First-principles data

## Ir2AgZn5 (I4/mmm), +1% uniaxial deformation along [100], cell otherwise fixed
MS0 results
electronic DOS in a window of about ±0.2 eV centered on the Fermi energy: 0.390 states/eV per atom

## W2Fe3As (P63/mmc)
DFT (r2SCAN) results
electronic DOS in a window of about ±0.4 eV centered on the Fermi energy: 0.613 states/eV per atom
near-E_F spin polarization: -9.53 %
maximum local spin moment: 2.600 Bohr magnetons

## NiAu (R-3m), fixed PdAu cell
TPSS results
total magnetic moment per atom: 0.28 μB/atom

## Al2NbVO8 (Pmma), (001)-plane biaxial strain: +2.4%
hybrid DFT (HSE06) results
computed band gap: 4.55 eV

## LaZnGa2Al4 (P4/mmm)
hybrid DFT (HSE06) results
computed band gap: 0.00 eV

## HBr phase III (Cmc21), -1.2% biaxial strain in the (001) plane
PBEsol+D3(BJ) results
effective mass of electrons: 0.35 m₀

## RhCo3Ag3Au (P-4m2)
MACE-MPA-0 (machine-learned potential) results
lowest zone-center optical phonon frequency (negative if imaginary): 78.14 cm-1

## ZrTlAl2 (P4/mmm)
hybrid DFT (HSE06) results
remark: without LO-TO splitting
highest-frequency Γ mode without LO–TO splitting: 273 cm-1

## Al6AsS4 (Cmcm)
hybrid DFT (HSE06) results
remark: doubtful: it includes the strain energy of another functional's geometry
ΔH_f: -0.46 eV atom⁻¹

## TaMoAsP (Imm2), under uniaxial strain of -0.75% in the [100] direction
PET-OMat-S (machine-learned potential) results
atomic volume: 16.1 Å³ per atom

## RhCu5 (P4/mmm)
LDA (VWN) results
computed band gap: 0.00 eV

## Mn3Pt5 (P2/m)
hybrid DFT (HSE06) results
electronic DOS in a window of about ±0.4 eV centered on the Fermi energy: 0.360 states/eV per atom
maximum local spin moment: 4.304 Bohr magnetons

## Sr2ScNbO6 (I4/m)
GW (G0W0 from r²SCAN) results
computed band gap: 4.79 eV

## Fe3Co2 (P-3m1), -4.5% biaxial strain in the (0001) plane, other dimensions held
DFT (r2SCAN) results
total magnetic moment per atom: 2.32 μB/atom

## MgNiC2O6 (R-3)
MACE-MPA-0 (machine-learned potential) results
B_0: 114 GPa

## Ti2InSi (P4/mmm), fixed Ti2InGa cell
DFT (LDA) results
electronic DOS in a window of about ±0.2 eV centered on the Fermi energy: 0.642 states/eV per atom
mean Fermi speed: 3.173 10⁵ m/s

## Ga2AlB2N5 (R3m), at 9 GPa
sX-LDA results
computed minimum direct band gap: 4.482 eV

## Na3Ba3Sb2Bi (P-62m)
hybrid DFT (HSE06) results
ΔH_f: -0.98 eV atom⁻¹

## Sn3Zr2SSe9 (P3m1), +3% uniaxial strain along [11-20]
PET-MAD-S 1.6+D3(BJ) (machine-learned potential) results
E(ε) − E(0): 6.730 meV/atom
uniaxial stress σ (positive in tension): 2.744 GPa

## Si2HCl5 (P2_1/c), under uniaxial strain of +3.6% in the [001] direction
HSE06+D3 results
computed band gap: 6.15 eV

## delafossite ScCuO2 (R-3m), (0001)-plane biaxial strain: +4.5%
DFT (PBEsol) results
remark: doubtful
hole effective mass (harmonic mean over directions): 0.972 m₀

## D03 Mn3Ga, at 3 GPa
DFT (LDA) results
atomic volume: 10.9 Å³ per atom

## TaCrW2C3 (R3m)
DFT (r2SCAN) results
ΔH_f: -0.08 eV atom⁻¹

## NbV4Rh (F-43m)
PET-OMat-S (machine-learned potential) results
remark: without LO-TO splitting
highest-frequency Γ mode without LO–TO splitting: 394 cm-1